DFT results

r2SCAN meta-GGA predicts that hexagonal TiNb3S6 (#182) has an average discharge voltage to a 0.05 V cutoff vs. Li metal of 1.05 V, a capacity for lithium uptake on discharge to 0.05 V of 620 mAh/g and a relative volume change upon reaction with lithium down to 0.05 V of 90 %.
r2SCAN meta-GGA gives U2TiO6 (C2/c) an average discharge voltage to a 0.05 V cutoff vs. Li metal of 0.33 V, a capacity for lithium uptake on discharge to 0.05 V of 519 mAh/g and a relative volume change upon reaction with lithium down to 0.05 V of 74 %.